Simulation summary

At the r2SCAN level, Y3InN2 (P6_3/mmc, #194) shows a density of 5.98 g cm⁻³, an energy above the lowest-energy combination of other phases of 49 meV/atom, an atomization energy per atom of 5.53 eV/atom and a total density of states (TDOS) at E_F of 0.32 per eV per atom.
At the r2SCAN+rVV10 level, CrKr2F10 (R-3m) shows a density of 3.06 g cm⁻³, an energy above the lowest-energy combination of other phases of 29 meV/atom and an atomization energy per atom of 2.15 eV/atom.
At the PBEsol level, Ru4Os5Ga3Al3Si9 (P-1, #2) shows a density of 9.37 g cm⁻³ and an energy above the lowest-energy combination of other phases of 8 meV/atom.
According to r2SCAN, ScHf2N3 (P6_3/mmc, #194) has a density of 10.53 g cm⁻³, an energy above the lowest-energy combination of other phases of 118 meV/atom, an atomization energy per atom of 7.11 eV/atom and a total density of states (TDOS) at E_F of 0.23 per eV per atom.
According to r2SCAN+U, NaFe2V3O8 (P4_32_12, #96) has a density of 4.58 g cm⁻³ and an energy above the lowest-energy combination of other phases of 22 meV/atom.
According to r2SCAN, Mg2Hg (I4/mmm, #139) has a density of 6.65 g cm⁻³, an energy above the lowest-energy combination of other phases of 63 meV/atom, an atomization energy per atom of 1.46 eV/atom and a total density of states (TDOS) at E_F of 0.24 per eV per atom.
According to r2SCAN, LiCa2Pd3 (R-3m, #166) has a density of 6.04 g cm⁻³, an energy above the lowest-energy combination of other phases of -11 meV/atom, an atomization energy per atom of 3.65 eV/atom and a total density of states (TDOS) at E_F of 0.38 per eV per atom.
According to r2SCAN, BaFeN2 (C2/c, #15) has a density of 5.62 g cm⁻³, an energy above the lowest-energy combination of other phases of 43 meV/atom and an atomization energy per atom of 4.61 eV/atom.
According to r2SCAN+rVV10, KInSb4 (C2) has a density of 4.94 g cm⁻³, an energy above the lowest-energy combination of other phases of 42 meV/atom and an atomization energy per atom of 2.71 eV/atom.
According to r2SCAN, Hf2TaPt6 (P4/mmm, #123) has a density of 19.38 g cm⁻³, an energy above the lowest-energy combination of other phases of 49 meV/atom, an atomization energy per atom of 7.09 eV/atom and a total density of states (TDOS) at E_F of 0.39 per eV per atom.
At the r2SCAN+D4 level, Cd5Bi2 (R-3m, #166) shows a density of 9.27 g cm⁻³, an energy above the lowest-energy combination of other phases of 90 meV/atom and a total density of states (TDOS) at E_F of 0.43 per eV per atom.
According to r2SCAN+rVV10, K2ThCl6 (Cmcm, #63) (no spin) has a density of 3.53 g cm⁻³ and an atomization energy per atom of 4.26 eV/atom.